{"formula": "substrate-free HfO2 film 8 cation layers thick, cut parallel to the (110) plane of the monoclinic P21/c crystal", "case": "F substituted for O at 2 F per O, 1 O replaced per 38 Å² on each face", "xc": "r²SCAN on r²SCAN+rVV10 geometries", "remark": "not checked against measurements", "surface energy γ (mean of both faces, relative to the crystal and free HF and H2O at 0 K) [J m⁻²]": 0.42, "energy above the monoclinic bulk (space group P21/c), with HF and H2O referenced to the free molecules at 0 K [meV per cation]": 123.9, "reaction energy relative to the bare film per O replaced by 2 F, consuming HF and releasing H2O (negative if favorable) [eV]": -2.939, "absolute electrostatic potential energy difference between the vacuum regions on either side of the slab [eV]": 0.00}
{"formula": "unsupported 2-cation-layer ZrO2 (101) slab cleaved from the tetragonal P42/nmc phase", "case": "indexed with a = 3.6 Å, b = 3.6 Å, c = 5.2 Å, coverage of 4 H2O per 45 Å² on each surface", "xc": "PBEsol on r²SCAN+rVV10 geometries", "remark": "the same calculation in r2SCAN+rVV10 missed its lab check", "surface energy γ (mean of both faces, relative to the crystal and free H2O at 0 K) [J m⁻²]": -0.36, "[E(slab + n H2O) − E(bare slab) − n E(H2O)]/n [eV]": -1.066}